Simulation summary

[RPBE//rev-vdW-DF2] reaction Cu(P(CH3)3)(acac)* → Cu(P(CH3)3)* + acac* on Al-terminated θ-CuAl2(001) precovered with 2.7 CH3CH(CH2)CH3 per nm², 1.83 nm² cell, acac: acetylacetonate (remark: the surface itself rearranges; a bond is so stretched that an adsorbate may be little more than its pieces; the layer rearranges into a higher form than its reference, and a lower one may exist; an adsorbed state may be short-lived; it may split as it lands; the search may have missed a lower arrangement of the layer; no saddle, as the path falls straight to the products; the top lies below the separated reactants or products): activation energy along the proposed path, from the adsorbed reactant = -0.05 eV
[r2SCAN+rVV10//rev-vdW-DF2] Al(C2H5)3Cl* → Al(C2H5)3* + Cl* on the Al-terminated Ni2Al3(10-11) surface (remark: the same calculation in rev-vdW-DF2 missed its lab check; no saddle, and the path may rise further; a reactant or product has no intact minimum): activation energy along the proposed path, from the adsorbed reactant = 0.67 eV
[RPBE//rev-vdW-DF2] the reaction SiBr2CH3* → SiBrCH3* + Br* on Si-terminated hexagonal MoSi2(10-11) (remark: no saddle, as the path falls straight to the products): activation energy along the proposed path, from the adsorbed reactant = 0.35 eV
[rev-vdW-DF2] the reaction SiH3CH3* → CH3* + SiH3* on Si-terminated CoSi2(111) precovered with 9.9 Cl per nm², 1.12 nm² cell (remark: this method missed its lab check on clean surfaces' barriers; the surface itself rearranges; the layer has a lower arrangement that the search missed; may include a further rebuilding of the surface; no saddle, and the path may rise further): activation energy along the proposed path, from the adsorbed reactant = 3.51 eV
[optB88-vdW//rev-vdW-DF2] reaction Pt(CH3)3(Cp)* → Pt(cyclo[CCHCHCHCH])(CH3)3* + H* on Si-terminated PtSi(011) (axes b < a < c) precovered with 15.8 Si per nm², A = 1.58 nm² (remark: the same calculation in rev-vdW-DF2 missed its lab check on clean surfaces' barriers; the search may have missed a lower arrangement of the layer; the barrier may be far too high, as the top wasn't joined to the reactant; no saddle, as the path falls straight to the products): activation energy along the proposed path, from the adsorbed reactant = 0.70 eV, apparent barrier along the proposed path, referenced to the gas-phase reactant = -0.08 eV
[RPBE//rev-vdW-DF2] the reaction MoO2(acac)2* → MoO(acac)2* + O* on Mo(321) precovered with 7.8 O per nm², 1.67 nm² cell, acac: acetylacetonate (remark: the barrier may be far too high, as the top wasn't joined to the reactant; no saddle, as the path falls straight to the products): activation energy along the proposed path, from the adsorbed reactant = 1.29 eV, apparent barrier along the proposed path, referenced to the gas-phase reactant = 0.46 eV
[r2SCAN+rVV10//rev-vdW-DF2] Ta(NH2)F4* + HF* formation from Ta(NH2)(HF)F4* on the (10-11) plane of ε-TaN with a terminating N layer (remark: the same calculation in rev-vdW-DF2 missed its lab check; freeing the products takes more than this barrier; no saddle was found on the path; a reactant or product has no intact minimum): activation energy along the proposed path, from the adsorbed reactant = 0.08 eV
[RPBE//rev-vdW-DF2] dmbd release from adsorbed Ru(dmbd)(CO)3, Ru(dmbd)(CO)3* → Ru(CO)3* + dmbd*, on Ru(0001) at a CO precoverage of 3.8 nm⁻², 1.59 nm² cell, dmbd: 2,3-dimethylbutadiene (remark: a ligand is bound by another atom than usual; an adsorbed state may be short-lived; the barrier may be far too high, as the top wasn't joined to the reactant; no saddle, as the path falls straight to the products): activation energy along the proposed path, from the adsorbed reactant = 0.80 eV
[r2SCAN+rVV10//rev-vdW-DF2] the reaction IrH(PF3)4* → Ir(PF3)4* + H* on Al/Ir-terminated IrAl(110) (remark: the same calculation in rev-vdW-DF2 missed its lab check; the barrier may be far too high, as the top wasn't joined to the reactant; no saddle, as the path falls straight to the products; further bonds break past the saddle): activation energy along the proposed path, from the adsorbed reactant = 0.58 eV, apparent barrier along the proposed path, referenced to the gas-phase reactant = -0.13 eV
[optB88-vdW//rev-vdW-DF2] Br-loss step SiH2Br2* → SiH2Br* + Br* on the ScSi(010) slab (Sc/Si-terminated, bulk cell edges c < a < b) (remark: the same calculation in rev-vdW-DF2 missed its lab check; an adsorbate has partly split; it probably has a faster way to split; no saddle was found on the path): activation energy along the proposed path, from the adsorbed reactant = 0.00 eV
[r2SCAN+rVV10//rev-vdW-DF2] SiH3Cl* → SiH2Cl* + H*, Ni/Si-terminated NiSi(111), 1.3 iPr-amd nm⁻² precoverage, 1.54 nm² cell, iPr-amd: N,N'-diisopropylacetamidinate (remark: the same calculation in rev-vdW-DF2 missed its lab check on clean surfaces' barriers; an adsorbed state may be short-lived; getting through the layer probably has a higher barrier; no saddle, as the path falls straight to the products; the top lies below the separated reactants or products): activation energy along the proposed path, from the adsorbed reactant = -0.09 eV
[RPBE//rev-vdW-DF2] AlI4* → AlI3* + I* on D0₂₃-ZrAl3(110), Al-terminated (remark: no saddle, as the path falls straight to the products): activation energy along the proposed path, from the adsorbed reactant = 0.40 eV
[r2SCAN+rVV10//rev-vdW-DF2] *IrH(PF3)4 → *Ir(PF3)4 + *H on PF3*-precovered Ir(111), 1.9 PF3* nm⁻², A = 1.61 nm² (remark: the same calculation in rev-vdW-DF2 missed its lab check on clean surfaces' barriers; an adsorbed state may be short-lived; only a state on top of the layer, and a chemisorbed one may have been missed; no saddle, as the path falls straight to the products; further bonds break past the saddle; the top lies below the separated reactants or products): activation energy along the proposed path, from the adsorbed reactant = -0.15 eV
[optB88-vdW//rev-vdW-DF2] decomposition of HCOOH* into COOH* and H* over Rh(211) with MeCp preadsorbed at 1.7 × 10¹⁴ cm⁻², A = 1.78 nm² (remark: the same calculation in rev-vdW-DF2 missed its lab check on clean surfaces' barriers; the layer has a lower arrangement that the search missed; no saddle, as the path falls straight to the products): activation energy along the proposed path, from the adsorbed reactant = 0.15 eV, height of the proposed path's energy maximum above the individually adsorbed products = 0.82 eV
[optB88-vdW//rev-vdW-DF2] the reaction Si3H8* → SiH3SiH2SiH2* + H* on Si-terminated NbSi2(10-12) precovered with 9.1 Cl per nm², 1.53 nm² cell (remark: the same calculation in rev-vdW-DF2 missed its lab check on clean surfaces' barriers; the surface itself rearranges; an adsorbed state may be short-lived; it may split as it lands; the layer has a lower arrangement that the search missed; the layer rearranges into a higher form than its reference, and a lower one may exist; the search may have missed a lower arrangement of the layer; may include a further rebuilding of the surface; the barrier may be far too high, as the top wasn't joined to the reactant; getting through the layer probably has a higher barrier; no saddle, as the path falls straight to the products; further bonds break past the saddle): activation energy along the proposed path, from the adsorbed reactant = 1.03 eV
[r2SCAN+rVV10//rev-vdW-DF2] reaction AlH3(N(CH3)3)* → AlH3* + N(CH3)3* on Al-terminated γ-TiAl(110) precovered with 3.7 CH3CH(CH3)O per nm², A = 1.37 nm² (remark: the same calculation in rev-vdW-DF2 missed its lab check on clean surfaces' barriers; the layer rearranges into a higher form than its reference, and a lower one may exist; it may split as it lands; the search may have missed a lower arrangement of the layer; the barrier may be far too high, as the top wasn't joined to the reactant; no saddle, as the path falls straight to the products; the slab's lower magnetic state isn't used): activation energy along the proposed path, from the adsorbed reactant = 1.06 eV
[r2SCAN+rVV10//rev-vdW-DF2] RuF5* → RuF4* + F* on a RuSi(110) slab (CsCl type, Ru/Si-terminated) with a preadsorbed F coverage of 10.3 nm⁻², A = 0.97 nm² (remark: the same calculation in rev-vdW-DF2 missed its lab check on clean surfaces' barriers; the surface itself rearranges; the layer rearranges into a lower form than its reference; an adsorbed state may be short-lived; the layer has a lower arrangement that the search missed; counts from the reactant's rearranged layer; the top may be too high, as its layer is in a higher form than the reactant's; the search may have missed a lower arrangement of the layer; may include a further rebuilding of the surface; the layer is metastable; no saddle was found on the path): activation energy along the proposed path, from the adsorbed reactant = 0.36 eV